First-principles data

[MS1] cubic HfRuNi₄ [F4̄3m]: electronic density of states near the Fermi level (within about 0.2 eV) = 0.932 states/eV per atom, spin polarisation near the Fermi level = -55.73 %, highest spin magnetic moment among all atomic sites = 0.606 Bohr magnetons
[vdW-DF-cx] monoclinic MgCdCu₄P₄ [C2/m]: electronic density of states near the Fermi level (within about 0.2 eV) = 0.472 states/eV per atom
[PET-OMat-S (machine-learned potential)] hexagonal InAl₁₁O₁₇ [P6₃/mmc], (101̄0) plane strained biaxially by +2%, remaining dimensions unchanged: energy relative to the unstrained structure = 9.164 meV atom⁻¹, avg. in-plane stress (+ = tension) = 6.411 GPa
[LAK] tetragonal Y₄CSn₂ [I4/mmm] (remark: doubtful: it includes the strain energy of another functional's geometry): E_f = -0.73 eV atom⁻¹
[HSE06] monoclinic Cd₃Pb₅O₈ [Cm]: average of the 6 shortest interatomic distances from the Cd site = 2.601 Å
[r²SCAN] tetragonal CoSn₂ (cobalt distannide) [I4/mcm]: electronic density of states near the Fermi level (within about 0.2 eV) = 0.449 states/eV per atom
[PBEsol] trigonal Hf₂Zr₃N₄ [P3̄m1], under 6 GPa pressure (remark: doubtful): electronic density of states near the Fermi level (within about 0.2 eV) = 0.462 states/eV per atom
[r2SCAN+SOC] rhombohedral Hf₂MoMn₃ [R3̄m] (remark: doubtful): electronic density of states near the Fermi level (within about 0.2 eV) = 0.594 states/eV per atom, highest spin magnetic moment among all atomic sites = 2.204 Bohr magnetons, magnitude of the largest atomic orbital magnetic moment = 0.039 Bohr magnetons
[r²SCAN] monoclinic InAl₃N₃Sb [Cm]: length of lattice vector a = 12.73 Å, cell parameter along the b axis = 3.091 Å, lattice constant c = 8.820 Å, ρ = 4.616 g/cm³, average nearest-neighbor distance = 2.017 Å, lattice parameter β (conventional cell) = 131.8 °
[TASK] tetragonal HfO₂ (hafnium oxide) [P4₂/nmc]: electron band mass = 0.86 m₀
[revTPSS] rhombohedral Y₃InAlN₅ [R3m]: electron band mass = 0.38 m₀
[LAK] tetragonal Ba₅As₂OTe [P4/mmm]: computed Eg^dir = 0.938 eV
[rSCAN] tetragonal Ni₂TaAl [P4/mmm]: E_f = -0.44 eV atom⁻¹
[r2SCAN+rVV10] orthorhombic CuGa₂Te₄ [Aem2]: mean atomic volume = 28.7 A^3/atom
[LDA] rhombohedral CuZr [R3̄m]: electronic density of states near the Fermi level (within about 0.2 eV) = 1.029 states/eV per atom, ⟨vF⟩ = 4.026 10⁵ m/s
[PET-OMat-S (machine-learned potential)] PdNi2Ge4 [R-3m]: mean atomic volume = 15.6 A^3/atom
[MACE-MPA-0 (machine-learned potential)] tetragonal CdTiN₂ [I4̄2d]: bulk elastic modulus = 141 GPa
[LDA] monoclinic NbAl₆ [C2/m]: computed band gap = 0.00 eV
[r²SCAN] Pb3Si6C [Imm2]: ρ = 5.796 g/cm³, average nearest-neighbor distance = 2.366 Å, length of lattice vector a = 3.922 Å, cell parameter along the b axis = 3.991 Å, lattice constant c = 29.37 Å, average of the 4 shortest interatomic distances from the Pb site = 2.595 Å
[r²SCAN] orthorhombic TiNb₅NiPt [Pmm2], (100)-plane biaxial strain: -1.5%: d_max from Pt to its first coordination shell = 2.883 Å, strain perpendicular to the (100) plane = 0.927 %
[PBEsol] trigonal Cd₄Sn₂STe₅ [P3m1]: ρ = 6.984 g/cm³, average nearest-neighbor distance = 2.957 Å, length of lattice vector a = 4.246 Å, lattice constant c = 20.67 Å, average of the 6 shortest interatomic distances from the Cd site = 2.977 Å
[HSE06] cubic TiIrCu₄ [F4̄3m], (001)-plane biaxial strain: +1.2%: electronic density of states near the Fermi level (within about 0.2 eV) = 0.654 states/eV per atom, energy relative to the unstrained structure = 3.539 meV atom⁻¹, avg. in-plane stress (+ = tension) = 3.547 GPa
[PBEsol] monoclinic Ga₅NAs₃Sb [Cm], at the lattice parameters of In₅NAs₃Sb (remark: doubtful: a control may not isolate what it is meant to, or may not be quite as described): average nearest-neighbor distance = 2.430 Å, mean distance between the Ga site and its first-shell neighbors = 2.601 Å
[rVV10] orthorhombic C₂H₃N (acetonitrile) [Cmc2₁], under 3 GPa pressure: mean atomic volume = 8.2 A^3/atom